| crystal | space group | method | result | measured |
|---|---|---|---|---|
| Ag4Ga3Sb(SO4)8 | C2/m | r²SCANh | enthalpy of formation -1.39 eV/atom | - |
| tetragonal MnGaGe | P4/nmm | DFT (r2SCAN) | largest site-resolved magnetic moment 3.43 μB; saturation magnetisation μ_0M_s 0.00 T; Fermi-level spin polarization magnitude 0.00 %; min(E_non-FM) − EFM -19 meV per magnetic atom | ordered moment = 1.66 μB (Cu2Sb type, for Mn, M(I) site), saturation magnetisation = 0.417 T (293 K) |
| CuGa2AsSe2 | I-4m2 | r²SCAN+rVV10 | enthalpy of formation -0.51 eV/atom | - |
| orthorhombic Tl2Ag2GeTe4 | Fmm2 | hybrid DFT (HSE06) | calculated min. direct gap 0.93 eV; calculated fundamental gap including spin–orbit effects 0.59 eV | - |